First-principles data

1. AuSn2 (C2/c), (001) surface, 10.7 Å film: DFT (PBEsol) (remark: doubtful) surface energy per unit area 0.64 J/m^2
2. In3Ga2P3Sb2 (Cm): PET-OMat-S (machine-learned potential) K$_0$ 51 GPa
3. tetragonal CaIn$_2$Ir$_4$Ge$_4$ (I$\bar{4}$2m, No. 121): PET-OMAD-S (machine-learned potential) E$_{form}$ -0.46 eV atom⁻¹
4. orthorhombic K$_2$AgBi (Cmcm, No. 63), Sn on the Bi site, 1 out of 8: hybrid DFT (HSE06) (remark: doubtful) computed largest spacing between adjacent energy levels near the Fermi level 0.646 eV, computed E$_{gap}$ (HOMO-LUMO) 0.646 eV
5. hexagonal Sc$_3$Hf$_3$MnTe$_2$ (P$\bar{6}$2m, No. 189): DFT (PBEsol) net magnetization 0.11 μB/atom
6. monoclinic Hf$_4$ZrS$_5$Se$_5$ (Cm, No. 8), Bi on the Se site (site 5 of 5), 1 out of 10: DFT (LDA) (remark: doubtful: it includes the strain energy of another functional's geometry) substitutional energy 2.44 eV
7. orthorhombic FeGaGe (Fddd, No. 70), Si on the Ge site, 1 out of 12: DFT (PBEsol) length of lattice vector a 4.716 Å, b lattice parameter 8.530 Å, c-axis length 16.35 Å, average bond length at the dopant site (15 nearest neighbors) 2.848 Å, relative change in volume per atom -0.530 %
8. rhombohedral InGa$_5$Al$_2$As$_8$ (R3m, No. 160), Pb on the Al site (site 1 of 2), 1 out of 6: DFT (r2SCAN) substitutional energy 2.14 eV